Crystal & Symmetry & System & Method & Result \\
\hline
Ti$_3$Sb$_4$O$_{12}$ & #220 & - & r²SCAN & theoretical E$_g$ 3.8 eV \\
Sr$_3$GeN$_2$ & #127 & - & r²SCAN & ΔE$_f$ -0.7 eV per atom \\
Hf$_2$LiN$_3$ & #71 & - & r²SCAN & ΔE$_f$ -1.8 eV per atom \\
Al$_3$Tl$_4$Si$_3$O$_{12}$F & #218 & - & r²SCAN & volume per atom 17 A^3/atom \\
SnGeSeS & #160 & - & r2SCAN+rVV10 & ΔE$_f$ -0.3 eV per atom \\
AlCrB & #63 & spin-orbit: if heavy & linear response in r2SCAN & electron-phonon coupling constant λ 0.11 \\
InCsTe$_2$ & #122 & temperature: 300, bands: hse06, carriers: electrons, doping: 19 & strained cells' stresses (r2SCAN+rVV10) & input longitudinal modulus for the AMSET calculation 29 GPa \\
Al$_3$Mg & #166 & - & PBEsol & net magnetic moment μ 0.0 μ_B/atom \\